First-principles data

Within HSE06 hybrid DFT, an interfacial N dangling bond backed by two Si and one Ga, with F added, in Si3N4 on the polar faces of Al0.25Ga0.75N (1.1 Å deep in a-Si3N4 beyond interface no. 1 (metal-polar Al0.25Ga0.75N(0001))) (remark: one site in one model; the site was built around H, so may be tight; a lower structure may be missing; the passivant doesn't stay bonded at the defect; the defect moves or rebonds away from this site; not checked against measurements) is found to have an Eb (>0 bound) vs. interstitial F at 4.7 Å in a-Si3N4, EF at mid-gap of Al0.25Ga0.75N of -1.73 eV and a F binding energy, EF at the bottom of the Al0.25Ga0.75N conduction band, reference interstitial F 4.7 Å into amorphous Si3N4, positive when bound of -2.28 eV.